isolated surface vacancy on fcc-Cu(311), without surface reconstruction | DFT-r2SCAN (remark: not checked against measurements) | Vineyard attempt frequency across [0-11] 56 THz | magnitude of the imaginary frequency at the saddle point, across [0-11] 2.1 THz